Computed values

With PBEsol ΔSCF on r2SCAN geometries, we obtain for the (Ga_Si + Hᵢ) complex in α-quartz SiO₂ (P3₂21) (charge 0, atom: Ga with 4 O at 1.77 to 1.99 Å, part of the defect) (remark: such values missed their lab check, which had only other elements) a Ga 2p binding energy minus that of gallium substituting for silicon in charge state -1 of 1.69 eV.
Calculations on an O atom (neighbours Zn at 2.07 Å (which has 4 O), In at 2.10 Å (5 O), In at 2.18 Å (5 O), In at 2.32 Å (4 O); 2.56 Å from the defect) at an O vacancy (charge +1; the missing O was bonded to 2 In, 1 Ga and 1 Zn; nearest metals Zn at 2.2 Å, In at 2.3 Å, In at 2.3 Å, Ga at 2.5 Å and Zn at 3.3 Å) in amorphous InGaZnO₄ with LAK on r2SCAN geometries (remark: a learned potential made the glass; the structure isn't a minimum in HSE06; it may ionize in a larger cell; this form is never the stable one in HSE06) yield a site-projected s spin magnetisation (PAW sphere) of 0.010 electrons and an α minus β p-electron population in the atom's PAW sphere of 0.058 electrons.
Calculations on gaseous ZrClI⁻ (doublet, anion of: chloroiodozirconium) with ωB97X-D3(BJ) (remark: a ground state's spin is unsure) yield a harmonic vibrational frequency of mode 1 of 4 (ascending order) of 40 1/cm, a harmonic vibrational frequency of mode 2 of 4 (ascending order) of 40 1/cm, a harmonic vibrational frequency of mode 3 of 4 (ascending order) of 185 1/cm and a harmonic vibrational frequency of mode 4 of 4 (ascending order) of 340 1/cm.
Calculations on a Si atom (bonded to 3 H and Si) of intact adsorbed Si2H6 on hydroxylated monoclinic HfO₂(1̄11) surface (2.3 terminal OH/nm², 2.3 bridging OH/nm²) (θ = 0.76 nm⁻²) with r2SCAN ΔSCF on r2SCAN+rVV10 geometries (remark: not checked against measurements) yield a BE(Si 2p3/2) − BE(Si 2p3/2, Si bonded to 3 H and Si in Si₂H₆ gas) of -1.86 eV, a ΔBE_initial-state(Si 2p3/2) vs. Si bonded to 3 H and Si in Si₂H₆(g) of -0.51 eV and a final-state contribution to the Si 2p3/2 core-level shift relative to Si bonded to 3 H and Si in gas-phase Si₂H₆ of -1.35 eV.
With PBEsol ΔSCF on r2SCAN+rVV10 geometries, we obtain for an O atom (in OH; bonded to H, and to Si and Co of the surface) of reacted CF3COOH (split into OH (on Co and Si) and C2F3O (on Co and Si)) on Si-terminated bare CoSi₂(111) surface (outermost trilayer Si-Co-Si) (θ = 0.91 nm⁻²) (remark: not checked against measurements; other products may be lower) an O 1s BE shift (adsorbate-free surface WF added, ref. O bound to H and C in CF₃COOH gas) of -4.07 eV.
With DFT (r2SCAN), we obtain for an O atom (bonded to 2 In and 1 Ga; to 3 In and 1 Ga without the defect; 2.53 Å from the defect) at an O vacancy (charge +2; the missing O was bonded to 3 In and 1 Ga; nearest metals Ga at 2.2 Å, In at 2.3 Å, In at 2.4 Å, In at 2.5 Å and Zn at 3.2 Å) in In-Ga-Zn oxide (amorphous, 3:1:2 metal atomic ratio) (remark: not checked against measurements; a learned potential made the glass; without the cell's charged background, about 0.2 eV higher per unit of positive charge; with the core hole its sign may differ) an initial-state O 1s core-level shift (CLS) from the mean O binding energy in the defect-free film of 0.32 eV and an initial-state ΔBE(O 1s) vs. the same atom without the defect of 0.36 eV.
Calculations on anatase (TiO₂)_8 containing 1 substitutional Ce at Ti positions (stress-free, space group Cmm2) with r2SCAN+rVV10 (remark: not checked against measurements) yield a min. lattice const. of 3.769 Å, a second-longest unit-cell edge of 3.848 Å, a largest of the lattice constants a, b and c of 10.085 Å, a Vf.u. of 36.56 Å³ and a maximum atomic offset with respect to the ideal structure of 0.57 Å.
With harmonic transition-state theory on RPBE//rev-vdW-DF2, we obtain for the reaction Zn(C2H5)* + WCl5* → Zn(C2H5)Cl* + WCl4* on W(110) (remark: close to its periodic image, so may depend on the cell's size; only an estimate, as no saddle converged; a reactant or product has no intact minimum) a lg(kf/s⁻¹) at 200 °C, site-normalised, unit coverages of 0.1, a lg(kf/s⁻¹) at 300 °C, site-normalised, unit coverages of 2.2 and a lg(kf/s⁻¹) at 400 °C, site-normalised, unit coverages of 3.7.
With DFT (r2SCAN), we obtain for the (Te_Si + V_Si) complex in diamond cubic Si (total magnetic moment 1 μB for q = -1 and 0 μB for q = -2) (remark: it has rearranged away from the named sites; one vibration describes it poorly; such values missed their lab check) a Huang–Rhys factor S for relaxation in charge state -1 from the geometry of charge state -2 of 21, a 1D effective phonon energy ħΩ, charge -1, -1/-2 CCD of 7 meV, a Huang–Rhys factor S for relaxation in charge state -2 from the geometry of charge state -1 of 42 and a 1D effective phonon energy ħΩ, charge -2, -1/-2 CCD of 7 meV.
Calculations on gaseous SnCl3 (name: tin trichloride) with r2SCAN-D4//ωB97X-D3(BJ) (remark: not checked against measurements) yield an IE_v of 9.59 eV, an adiabatic IE of 8.78 eV, a vertical electron affinity of 3.18 eV, an EA (adiabatic) of 3.97 eV and a vertical detachment energy (VDE) of the anion of 4.35 eV.
With B3LYP-D4/C-PCM, we obtain for the aqueous SiF₃-H + OH⁻ reaction (Si-H bond broken) (explicit solvation by 3 further H2O, 1 mol dm⁻³ etchant, by an associative mechanism) (remark: this method missed its lab check) a ΔG at 25 °C from the lower to the upper of the two points defining the ωB97M-V barrier of 102.2 kJ mol⁻¹.
With r2SCAN+rVV10 on rescaled r2SCAN geometries, we obtain for a Hᵢ center in Ru (P6₃/mmc) (1 bar H₂ atmosphere, in the absence of compound formation) a log10 of the equilibrium concentration of dissolved H in atoms per host atom at 100 °C of -7.0, a log10 of the equilibrium concentration of dissolved H in atoms per host atom at 400 °C of -5.4 and a log10 of the equilibrium concentration of dissolved H in atoms per host atom at 800 °C of -4.7.
With r2SCAN+rVV10, we obtain for an anatase TiO₂ supercell of 8 formula units with 1 Zn and 1 W substituting for Ti (minimum-energy configuration among those examined, no residual stress, sp. gr. P4̄2m) (remark: not checked against measurements) an avg. bond distance for Ti of 1.945 Å, a length of the shortest bond to any titanium atom of 1.866 Å, an effective co-ordination number of titanium of 5.9, a maximum deviation of titanium from its ideal crystallographic position of 0.08 Å, an avg. bond distance for Zn of 2.048 Å and a length of the shortest bond to any zinc atom of 2.022 Å.
With PBEsol at r2SCAN's lattice, we obtain for a Siᵢ center in 4H-SiC (4H polytype, charge 0, Cs symmetry, local vibrational mode: the highest of 4 found about its light atoms, mainly a stretch of C-Si) (remark: further local modes may be missing) a harmonic vibrational frequency of 1008 1/cm.
With r2SCAN+rVV10, we obtain for monoclinic ZrO₂, space group P21/c, doped with calcium (3.12% of cation sites) and containing 1.56% compensating oxygen vacancies (epitaxial constraint: polar phase (001), biaxial strain +1%, orientation of lowest energy for this phase, 1 SQS, Zr₃₁CaO₆₃) a monoclinic β angle of 99.0 °, a V per cation of 35.34 Å³ and a (σxx + σyy)/2 with z along the plane normal, tensile positive of 2.9 GPa.
With ωB97M-V//ωB97X-D3(BJ), we obtain for gaseous [LiI]2 (name: lithium iodide dimer) a Li 2s character of the added electron's orbital after structural rearrangement of the anion of 85 %, an attached-electron orbital fraction outside the space of occupied free-atom shells at the rearranged anion geometry of 9 % and a root-mean-square radius of the orbital occupied by the excess electron in the rearranged anion of 2.9 Å.
With r2SCAN+rVV10, we obtain for a 4-layer stack of H-MoTe2 in AbA BcB CaC AbA stacking (sites lettered from the bottom, anions in capitals) (remark: not checked against measurements) a binding energy per interface between layers of 21.58 meV Å⁻², a Δφ (electrostatic potential in vacuum, above minus below) of -157.6 mV and a vertical 2D polarization (up is positive) of -1.395 pC/m.
With hybrid DFT (HSE06), we obtain for a Taᵢ center in β-Si₃N₄ (charge -2, spin 1/2, about C1 symmetry, nucleus: Si with 4 N at 1.83 to 1.93 Å, 2.85 Å from the atom with the most spin) (remark: a lower, rearranged state exists; the isotropic part lacks core polarization) a ²⁹Si principal hyperfine coupling constant (smallest in magnitude) of 37.4 MHz, an intermediate-magnitude principal value of the ²⁹Si hyperfine tensor of 39.3 MHz and a ²⁹Si A-tensor eigenvalue of greatest magnitude of 42.8 MHz.
With LAK on r2SCAN geometries, we obtain for an O atom (neighbours Ga at 1.92 Å (which has 5 O), Ga at 1.95 Å (3 O), In at 2.19 Å (5 O); 2.67 Å from the defect) at an O vacancy (charge +1; the missing O was bonded to 3 Ga; nearest metals Ga at 1.8 Å, Ga at 2.4 Å, Ga at 2.8 Å, Ga at 2.9 Å and Ga at 3.1 Å) in amorphous In-Ga-Zn oxide (In:Ga:Zn = 1:4:1) (remark: not checked against measurements; a learned potential made the glass; this form is never the stable one in HSE06) an oxygen-17 isotropic hyperfine coupling (HFC) of -59.5 MHz, a smallest-magnitude principal value of the ¹⁷O hyperfine tensor of -48.9 MHz, an intermediate-magnitude principal component of the oxygen-17 hyperfine interaction of -49.2 MHz and a largest-magnitude principal value of the ¹⁷O hyperfine tensor of -80.3 MHz.
Calculations on hydroxylated rutile SnO2(110), with 4.7 terminal OH and 4.7 bridging OH per nm², after adsorbing 4.7 HCl per nm² (simulation cell with a 1.29 nm² cross-section parallel to the surface) with r2SCAN+rVV10 (remark: sensitive to the slab's thickness) yield a N_broken (back bonds, per cell) of 0.0.
Calculations on an O atom (of a hydroxyl; neighbours Ga at 2.15 Å (which has 5 O), In at 2.16 Å (5 O); H at 0.967 Å; 0.97 Å from the defect) at interstitial H (charge +1; as a hydroxyl; nearest metals Ga at 2.6 Å, In at 2.6 Å, In at 2.6 Å, In at 3.0 Å and Zn at 3.2 Å) in amorphous In-Ga-Zn oxide (In:Ga:Zn = 3:1:1) (1 eV broadening, energy scale calibrated to ZnO's measured peak) with r2SCAN with a full core hole (remark: such values missed their lab check; a learned potential made the glass) yield an O K-edge absorption threshold (taken at a cross-section of 0.25 Mb) of 532.61 eV, an O K-edge XAS centroid (528–548 eV) of 538.98 eV, a position of the 1st of 3 absorption peaks at the O K edge of 534.9 eV, an O K-edge photoabsorption peak location (no. 2 of 3) of 536.3 eV and an energy of the 3rd of 3 absorption maxima at the oxygen K edge of 540.5 eV.
With r2SCAN ΔSCF on r2SCAN+rVV10 geometries, we obtain for a C atom (bonded to 3 H and O) of intact adsorbed SiMe3(OMe) on Rh(111) (clean surface) (θ = 1.01 nm⁻²) (remark: not checked against measurements) a core-level C 1s binding-energy shift (relative to C bonded to 3 H and O in gaseous SiMe3(OMe), after adding the adsorbate-free surface's work function) of -1.02 eV, an initial-state part of the C 1s shift (relative to C bonded to 3 H and O in gaseous SiMe3(OMe), after adding the adsorbate-free surface's work function) of 1.51 eV and a final-state (screening) part of the C 1s shift (relative to C bonded to 3 H and O in gaseous SiMe3(OMe), after adding the adsorbate-free surface's work function) of -2.53 eV.
With ωB97M-V//ωB97X-D3(BJ), we obtain for the gas-phase dissociation In(MeCp)Me⁻ (rearranged) → InMe⁻ + MeCp (remark: not checked against measurements) an E_diss at 0 K of 2.73 eV.
Calculations on decomposition of adsorbed CH₂CH to adsorbed CH₂ and adsorbed CH on the Mo(110) surface with harmonic transition-state theory on RPBE//rev-vdW-DF2 (remark: the barrier may be far too high, as the path may not begin at the reactant's lowest pose; only an estimate, as no saddle converged) yield a log₁₀ of the forward rate constant kf (s⁻¹) at 200 °C of 3.8, a log₁₀ of the forward rate constant kf (s⁻¹) at 300 °C of 5.5, a log₁₀ of the forward rate constant kf (s⁻¹) at 400 °C of 6.7 and a log₁₀(k_−1/s⁻¹), reverse step, per site with θ = 1 for each reacting adsorbate, T = 300 °C of 0.3.
With ωB97M-V//ωB97X-D3(BJ), we obtain for the gas-phase dissociative electron attachment e⁻ + Ru(PhEt)(dmbd) → Ru(PhEt)⁻ + dmbd (PhEt: ethylbenzene, dmbd: 2,3-dimethylbutadiene) (remark: not checked against measurements) a thermochemical threshold Eth(0 K) of 3.27 eV.
With DFT (r2SCAN), we obtain for interstitial oxygen in amorphous indium zinc oxide (In:Zn = 1:1) (peroxide site, bond lengths at q = 0: O(1)–Zn 2.02 Å, O(1)–In 2.24 Å, O(2)–In 2.19 and 2.32 Å) (remark: a learned potential made the glass; not checked against measurements, and a related check on crystals missed; one site in one model; includes a lasting rearrangement of the glass) an E(0/-2) - E_VBM of 0.56 eV.
With r2SCAN on r2SCAN+rVV10 geometries, we obtain for one H2O molecule in organosilicate glass (SiCOH) with two methyl groups to three Si (modelled as Si27C18O45H54) (at one cell's bottleneck, centred 1.61 Å from the nearest atom of the undisturbed glass, closest contact H to O 2.07 Å) (remark: not checked against measurements; the glass is a bond-switching model; a lower path may be missing) an overall permeation barrier along the optimal minimum-energy path (MEP) through the glass, referenced to the isolated gas species of -0.01 eV and an energy barrier for diffusion along the easiest path through the glass (highest point minus lowest-energy site) of 0.29 eV.
With r2SCAN+rVV10, we obtain for restructured a-Al₂O₃ with OH groups after adsorption of 3.6 HF molecules per nm² (simulation cell with a 1.11 nm² cross-section parallel to the surface) (remark: a rebuilt layer, which a real surface needn't reach; one patch of a glass that a learned potential made) a mean net atomic charge (Bader) of added F with 1 Al neighbours of -0.88 e and an average F-Al distance for added F with 1 bonded Al neighbors of 1.712 Å.
With PBE0-D3(BJ)//ωB97X-D3(BJ), we obtain for gaseous VO2(OH) (name: hydroxodioxovanadium) (remark: not checked against measurements; the double hybrid and the other functionals disagree) an IE_v of 11.08 eV, an adiabatic IE of 10.53 eV and a vertical detachment energy (VDE) of the anion of 2.81 eV.
Calculations on an Cu adatom on a free-standing 1H-MoS₂ monolayer with a single top-side S vacancy, biaxially stretched by 4% (adsorption from the upper side, relaxed) with r2SCAN+rVV10 yield a Bader charge of Cu of 0.05 e, a m_Hirshfeld(Cu) of 0.11 Bohr magnetons, a net magnetic moment (spin) of 1 Bohr magnetons and a closest Cu–Mo distance of 2.60 Å.
With transition-state theory on HSE06-D3(BJ)//r2SCAN+rVV10, we obtain for the reaction N-H* + HfCp(OMe)3 → N-Hf(OMe)3* + CpH (HfCp(OMe)3 = (cyclopentadienyl)trimethoxohafnium) on AlN(0001), with NH2 on three in four of the top Al atoms and NH3 on the rest (1.00 nm² cell, gas at 10 Pa) (remark: r2SCAN+rVV10 missed its lab check on sticking probabilities; a lower path may exist; the polar slab has an unscreened field; with estimated vibrations) a log10(net TOF / s⁻¹) at 150 °C, without competing reactions of -17.9, a log10(net TOF / s⁻¹) at 250 °C, without competing reactions of -15.5, a log10(net TOF / s⁻¹) at 350 °C, without competing reactions of -13.9 and a log10(net TOF / s⁻¹) at 450 °C, without competing reactions of -12.7.
With scalar-relativistic r2SCAN, we obtain for a single gas-phase pair of neutral H and Hg atoms (lowest-energy electronic solution found, classical scattering integral over the repulsive part of the pair potential, Hg impact on H at rest, energy as E_lab) (remark: not checked against measurements) a stopping cross section due to elastic nuclear collisions at 20000 eV of 244 eV Å², a stopping cross section due to elastic nuclear collisions at 60000 eV of 366 eV Å², a stopping cross section due to elastic nuclear collisions at 200000 eV of 476 eV Å² and a stopping cross section due to elastic nuclear collisions at 600000 eV of 524 eV Å².